First-principles data

r²SCAN+rVV10 gives GaCl3 adsorbed on a full inhibitor layer of butanethiol (bound by BuSH → C4H9S* + ½ H2; 5.6 per nm²) on clean TiN (100) facet (1.78 nm² cell) (remark: the reference layer relaxed to a lower form) a closest approach of the molecule's Ga to any inhibitor H atom of 2.23 Å, a height of the precursor Ga atom above the topmost heavy atom of the undisturbed layer of 2.6 Å and a net charge of the adsorbed molecule by Bader charge analysis of -0.03 e.

r²SCAN+rVV10 gives the reaction Si-H* + Hf(NEtMe)4 → Si-NEtMe* + HfH(NEtMe)3 (Hf(NEtMe)4 = tetrakis(ethylmethylamido)hafnium) on 4H-SiC(0001) with 1 ML of H (one atop each surface Si) (1.56 nm² cell) (remark: on the hexagonally stacked one of this polytype's two terraces) a Bader charge on the reacting Si atom in the transition state of 2.80 e, a Bader charge on the reacting H atom in the transition state of -0.70 e, a Bader charge on the reacting Hf atom in the transition state of 2.42 e and a Bader charge on the reacting N atom in the transition state of -1.31 e.

optB88-vdW//r²SCAN+rVV10 gives the reaction O-H* + HfCl4 → O-HfCl3* + HCl at a full inhibitor layer of phenylphosphonic acid (bound by PhPO3H2 + OH* → PC6H5O3* + H* + H2O; 3.3 per nm²), less one molecule per cell, on amorphous HfO2 with 6.7 OH/nm² (1.19 nm² cell) (remark: not checked against measurements; from a constrained structure, not a true saddle; one patch of a glass that a learned potential made; the true top may be higher) a transition-state level, with the zero of energy at the separated reactants of -0.52 eV, an activation barrier from the adsorbed state of 1.13 eV and a ΔE_TS = E_TS(with inhibitor) − E_TS(without inhibitor), best site on each surface of 0.97 eV.

transition-state theory on ωB97M-V//r²SCAN+rVV10 predicts that the reaction [C8H17O3P]H* + Hf(NMe2)4 → [C8H17O3P]Hf(NMe2)3* + HNMe2 (Hf(NMe2)4 = tetrakis(dimethylamido)hafnium) at a full inhibitor layer of octylphosphonic acid (bound by OctPO3H2 + NH2* → PC8H18O3* + NH3; 4.3 per nm²) on non-crystalline Si3N4 with 4.3 surface NH2 and 4.3 surface NH per square nanometer (1.16 nm² cell, gas at 10 Pa) (remark: not checked against measurements; from a constrained structure, not a true saddle; its edge-sharing tetrahedra may be unusually reactive; one patch of a glass that a learned potential made; the slab has a lower form; with estimated vibrations) has an Arrhenius activation energy for reaction from the adsorbed state (250 °C) of 3.51 eV, a log10 of the first-order rate constant for reaction of the adsorbed species, in s⁻¹, at 250 °C of -25.3 and a log10 of the reactive sticking coefficient at 250 °C of -38.5.

r²SCAN+rVV10 gives the reaction O-H* + Hf(MeCp)2Me(OMe) → O-Hf(MeCp)2(OMe)* + CH4 (Hf(MeCp)2Me(OMe) = methoxo(methyl)bis(methylcyclopentadienyl)hafnium) on OH-terminated α-cristobalite SiO2(101) (single silanols, 4.9 OH/nm²) (1.63 nm² cell) (remark: this method missed its lab check on barriers) an activation barrier from the adsorbed state of 0.85 eV and a transition-state level, with the zero of energy at the separated reactants of -0.28 eV.

transition-state theory on HSE06-D3(BJ)//r²SCAN+rVV10 predicts that the reaction C4H12NOSi* + H2 → C4H13NOSi + H* at a full inhibitor layer of bis(dimethylamino)dimethylsilane (bound by SiMe2(NMe2)2 + H* → SiC4H12N* + C2H7N; 2.0 per nm²) on amorphous MoO3 with 4.1 OH per nm² (a model of molybdenum's native oxide) (1.46 nm² cell, gas at 10 Pa) (remark: r2SCAN+rVV10 missed its lab check on layers' densities and losses; one patch of a glass that a learned potential made; with estimated vibrations) has a log10 of the first-order rate constant for reaction of the adsorbed species, in s⁻¹, at 250 °C of -7.3.

r²SCAN+rVV10 gives the reaction Hf(NMe2)4 → C8H23HfN4* + H* (by C-H scission; Hf(NMe2)4 = tetrakis(dimethylamido)hafnium) at a full inhibitor layer of butanal (bound by butanal → C4H7O* + ½ H2; 6.1 per nm²), less one molecule per cell, on bare cobalt(0001) (1.47 nm² cell) (remark: an unconfirmed saddle; the inhibitors move aside, over an unknown barrier; the reference layer relaxed to a lower form) a Bader charge on the reacting Co atom in the transition state of 0.05 e, a Bader charge on the reacting C atom in the transition state of 0.55 e and a Bader charge on the reacting H atom in the transition state of -0.23 e.

transition-state theory on rev-vdW-DF2//r²SCAN+rVV10 predicts that the reaction Mo(C6H6)* + H2 → Mo(H2)* + C6H6 (with the co-reactant's H-H bond parted) on Mo(C6H6)2-treated amorphous TiO2 (4.1 OH/nm², Mo(C6H6) adsorbed, C6H6 released) (1.46 nm² cell, gas at 10 Pa) (remark: not checked against measurements; a lower path may exist; a spin crossing wasn't calculated; one patch of a glass that a learned potential made; the precursor's own reaction is doubtful) has an Arrhenius activation energy for reaction from the adsorbed state (250 °C) of 1.16 eV, a log10 of the first-order rate constant for reaction of the adsorbed species, in s⁻¹, at 250 °C of 1.8 and a log10 of the reactive sticking coefficient at 250 °C of -10.0.

r²SCAN+rVV10 predicts that tetrakis(dimethylamido)hafnium adsorbed on a full inhibitor layer of 1-hexene (bound by BuCHCH2 → C6H11* + ½ H2; 4.4 per nm²) on bare ruthenium(0001) (1.57 nm² cell) has a minimum molecule–inhibitor H–H distance of 2.16 Å, a height of the precursor Hf atom above the topmost heavy atom of the undisturbed layer of 1.6 Å and a net charge of the adsorbed molecule by Bader charge analysis of 0.02 e.

transition-state theory on r²SCAN+rVV10 predicts that the reaction Hf(MeCp)2Me2 → C14H19Hf* + H* (by C-H scission; Hf(MeCp)2Me2 = dimethylbis(methylcyclopentadienyl)hafnium) at a full inhibitor layer of aniline (bound by aniline → C6H6N* + ½ H2; 2.7 per nm²), less one molecule per cell, on bare W(110) (1.48 nm² cell, gas at 10 Pa) (remark: not checked against measurements; with estimated vibrations) has an Arrhenius activation energy for reaction from the adsorbed state (250 °C) of 0.15 eV, a log10(ν / s⁻¹) of the reaction out of the adsorbed state at 250 °C of 11.3, a log10 of the first-order rate constant for reaction of the adsorbed species, in s⁻¹, at 250 °C of 9.9, a log10 of the back-reaction rate constant in s⁻¹ at 250 °C of 2.7 and a log10 of the reactive sticking coefficient at 250 °C of 0.0.

transition-state theory on HSE06-D3(BJ)//r²SCAN+rVV10 predicts that the reaction MoH(C5H5)2* + H2 → MoH2(C5H5)* + CpH on amorphous Ta2O5 with adsorbed O-MoH(C5H5)2* (OH density 4.7 per nm²) from the reaction of molybdenocene dihydride with O-H* that releases H2 (1.27 nm² cell, gas at 10 Pa) (remark: not checked against measurements; one patch of a glass that a learned potential made; the precursor's own reaction is doubtful; the slab has a lower form) has a log10 of the first-order rate constant for reaction of the adsorbed species, in s⁻¹, at 250 °C of -9.3.

HSE06-D3(BJ)//r²SCAN+rVV10 predicts that the reaction MoCl5 → MoCl4* + Cl* at a full inhibitor layer of butylphosphonic acid (bound by BuPO3H2 → PC4H10O3* + H*; 2.8 per nm²), less one molecule per cell, on OH-terminated wz-CoO(0001), 5.7 bridge-bonded OH per nm², a model for cobalt's native oxide (1.40 nm² cell) (remark: not checked against measurements; from a constrained structure, not a true saddle; its electronic state is in doubt) has a transition-state level, with the zero of energy at the separated reactants of -1.85 eV, an activation barrier from the adsorbed state of -0.03 eV and a ΔE_TS = E_TS(with inhibitor) − E_TS(without inhibitor), best site on each surface of 2.37 eV.